DFT results

GeSb [Fm-3m]
functional: r2SCAN
E_f: 0.20 eV per atom

Na3YBi2 [Pmn21]
functional: r²SCAN with spin-orbit coupling
r²SCAN single-axis weight of the spin polarisation at the bottom of the conduction band: 100 %
CBM spin splitting (r2SCAN): 7 meV
uniaxial share of the spin texture around the valence band maximum, calculated with r2SCAN: 71 %
r²SCAN spin-splitting energy ΔE at the VBM: 1 meV
Rashba parameter at the conduction band minimum (r2SCAN): 0.45 eV Å

SiCl2 [P21/m]
functional: r²SCAN+rVV10
E_f: -1.17 eV per atom

KClO2 [Cmcm]
functional: r²SCAN+rVV10
net magnetization: 0.00 Bohr magnetons per atom